With vdW-DF3-opt2, we obtain for Ti2CCl2 MXene a net magnetization of 0.00 μ_B/atom.
Calculations on Pt5K [#191] with r²SCAN yield a D_calc of 15.09 g/cm3, an energy relative to competing phases of 32 meV per atom, an atomization energy per atom of 5.00 eV atom⁻¹ and a density of states at the Fermi level of 0.79 per eV per atom.
Calculations on a neutral vacancy on the N sublattice in Zr2MnN3 [#71] (N-rich limit) with r²SCAN yield an E_f of 1.79 eV.
With r²SCAN+rVV10, we obtain for orthorhombic Ti2La2O7 [#36] a formation energy from the elements of -3.69 eV atom⁻¹.